Simulation summary

| Compound | Case | Method | Remark | Result |
|---|---|---|---|---|
| Si3H8 adsorbed on Si-terminated Mo3Si(110) precovered with 7.4 Br per nm² | 1.35 nm² cell | RPBE//rev-vdW-DF2 | the same calculation in rev-vdW-DF2 missed its lab check on clean surfaces; it may split as it lands | adsorption energy (negative values indicate binding) 0.24 eV |
| (CH3)3CNH2/Pt(111) | - | rev-vdW-DF2 | this method missed its lab check | adsorption energy (negative values indicate binding) -1.56 eV; ΔE_form with CH4, NH3 and H2 gases as the energy reference 1.04 eV |
| pyridine adsorbed on fluorinated anatase TiO2(001), with 4.7 terminal F per nm² | coverage 0.78 per nm², intact | rev-vdW-DF2//r²SCAN+rVV10 | not checked against measurements; the real surface's reconstruction is left out | E_ads (negative for stable adsorption) -1.23 eV |
| PF3 adsorbed on Si-terminated IrSi(011) (axes b < a < c) precovered with 10.2 P per nm² | 1.57 nm² cell | optB88-vdW//rev-vdW-DF2 | the same calculation in rev-vdW-DF2 missed its lab check on clean surfaces; the surface itself rearranges; the layer rearranges into a higher form than its reference, and a lower one may exist | adsorption energy (negative values indicate binding) -0.58 eV; change in adsorbate binding energy from the clean surface (positive = weakened, negative = strengthened) 0.69 eV |
| Al(CH3)2Cl adsorbate on the Al termination of Al3Ta(110) with an existing N(CH3)2 adlayer (3.6 N(CH3)2 nm⁻²) | 1.4 nm² cell | rev-vdW-DF2 | this method missed its lab check on clean surfaces | adsorption energy (negative values indicate binding) -0.70 eV; change in adsorbate binding energy from the clean surface (positive = weakened, negative = strengthened) 0.82 eV |
| SiMe3(NMe2) adsorbed on AlN(10-10), with one NH2 on each top Al and one H on each top N | coverage 1.08 per nm², intact | r²SCAN+rVV10 | not checked against measurements | E_ads (negative for stable adsorption) -0.60 eV |
| SiMe3(NMe2) adsorbed on bare monoclinic ZrO2(001) | coverage 0.93 per nm², intact | r²SCAN+rVV10 | not checked against measurements; the surface is metastable, as it has a lower form; a bond of the surface opens | E_ads (negative for stable adsorption) -1.76 eV |
| MoOCl3 on Mo(110) with 10.7 preadsorbed H atoms per nm² | 1.12 nm² cell | r²SCAN+rVV10//rev-vdW-DF2 | the same calculation in rev-vdW-DF2 missed its lab check on clean surfaces; it may split as it lands | adsorption energy (negative values indicate binding) -4.73 eV |